rearranged amorphous SiO$_{2}$ surface with free OH at an adsorbed HCl coverage of 2.8 nm⁻², in-plane supercell area: 1.45 nm2; r²SCAN+rVV10 (remark: a rebuilt layer, which a real surface needn't reach; from a provisional projection; one patch of a glass that a learned potential made); average O-Si back-bond ICOHP before surface modification (bonds that stay intact, surface O that receives 1 added H) -8.93 eV; average O-Si back-bond ICOHP after surface modification (unbroken bonds, surface O with 1 added H) -9.33 eV
4H-SiC(000-1), with one H on each top C atom, after adsorbing 3.1 HF per nm², 0.98 nm² cell; r²SCAN+rVV10 (remark: a rebuilt layer, which a real surface needn't reach; from a provisional projection; on the hexagonally stacked one of this polytype's two terraces); average C-Si back-bond ICOHP before surface modification (bonds that stay intact, surface C that receives 1 added H) -7.24 eV; average C-Si back-bond ICOHP after surface modification (unbroken bonds, surface C with 1 added H) -7.38 eV